Computed values

| compound | space group | case | method | remark | result |
|---|---|---|---|---|---|
| MgInBi | Pnma | - | DFT (PBEsol) | - | lowest optical phonon frequency at Γ (imaginary shown as negative) 26.00 cm⁻¹ |
| SnSSe | P3m1 | neutral Se-on-S antisite (site 3 of 4), 36-atom cell | r²SCAN+D3(BJ) | doubtful: the result may have an error that comes from the set-up or the analysis | average outward relaxation of the first-neighbor shell around the defect 0.040 Å |
| MnFe$_{5}$PtPd | Amm2 | - | r²SCAN+rVV10 | - | D(E) averaged from about 0.4 eV below to about 0.4 eV above E$_{F}$ 0.620 states/eV per atom; spin polarisation of the electronic states near the Fermi level -54.48 %; maximum site-projected spin moment 3.821 μ_B |
| GeSSe | P21/c | - | r²SCAN+D3(BJ) | - | heat of formation -0.37 eV atom⁻¹ |